Calculated properties

monoclinic K<sub>2</sub>InCoO<sub>4</sub> [Cm, no. 8] by r²SCAN+rVV10 => maximum site-projected spin moment 1.720 μ_B
rhombohedral LiFeO<sub>3</sub> [R-3, no. 148] by DFT (r2SCAN) => maximum site-projected spin moment 2.378 μ_B
rhombohedral InCoF<sub>6</sub> [R-3, no. 148] by HLE17 => maximum site-projected spin moment 3.130 μ_B
Na2Fe2OS2 [I4/mmm] by hybrid DFT (HSE06) => maximum site-projected spin moment 3.496 μ_B
cubic manganese hexafluorotitanate [Fm-3m, no. 225], ε_[111] = +1%, uniaxial by DFT (r2SCAN) => maximum site-projected spin moment 4.406 μ_B, strain energy E<sub>s</sub> 0.202 meV atom⁻¹, tension-positive uniaxial stress 0.420 GPa
trigonal CoCu<sub>2</sub>In<sub>2</sub> [P3m1, no. 156], pressurized to 8 GPa by PBEsol+SOC (remark: doubtful) => maximum site-projected spin moment 0.048 μ_B
monoclinic AcCuF<sub>6</sub> [C2/m, no. 12], pressurized to 10 GPa by HISS => maximum site-projected spin moment 1.366 μ_B
MnSiO3 [Pmma], on the lattice of CuSiO3 by r²SCAN+rVV10 => maximum site-projected spin moment 4.238 μ_B